{"compound": "4H-SiC", "space_group": "P63mc", "system": "B on Si's site next to Cl on C's site, 4H polytype, charge +1, spin 1/2, on the hexagonal site of C and the quasi-cubic site of Si, about C1 symmetry, nucleus: Si with 3 C at 1.83 Å, 1 Cl at 2.48 Å and 3 Si at 2.64 Å, with the most spin", "method": "HSE06", "remark": "the isotropic part lacks core polarization", "eigenvalue of A(²⁹Si) closest to zero [MHz]": -55.9, "intermediate-magnitude principal value of the ²⁹Si hyperfine tensor [MHz]": -56.0, "²⁹Si HF tensor principal value Aii (largest in magnitude) [MHz]": -195}